Computed values

Compound  System  Theory  Remark  Mean of 31 site-resolved O K-edge NEXAFS onsets (threshold of 0.25 Mb, spectra broadened by 1 eV and calibrated to the experimental peak of ZnO) [eV]  O K-edge onset (σ = 0.25 Mb, 1 eV broadening, calibrated to expt. ZnO peak, min. of 31 sites) [eV]  31-site maximum of the O K-shell photoabsorption threshold Eth (0.25 Mb crossing, 1 eV smearing, calibrated to the experimental ZnO peak position) [eV]  SD (1σ) of the O K-edge XANES onset energy over 31 sites [eV]  Photon energy at which the O K-edge cross-section first reaches 0.25 Mb, averaged over the 5 sites bonded to 1 In and 2 Ga (1 eV broadening, calibrated to the measured ZnO peak) [eV]
InGaZnO4 quenched into the amorphous state at 3 K ps⁻¹  O atom (of those within 4 Å) whose 1s level changes most at an O vacancy (charge 0)  r2SCAN with half a core hole  such values missed their lab check; a learned potential made the glass; some sites may ionize in a larger cell; some sites include a lasting rearrangement of the glass  531.71  530.79  532.91  0.56  531.92